{"formula": "pristine (110) facet of GaP", "case": "recoil ejection of P from the surface, P atom 0.01 Å below the topmost atom, with 3 P-Ga bonds to the surface, recoil along the outward surface normal, 1.25 nm² cell, 0 K", "xc": "r2SCAN molecular dynamics", "remark": "not checked against measurements", "recoil ejection threshold [eV]": 7.73, "recoil-threshold to frozen-atom-removal energy ratio": 1.24}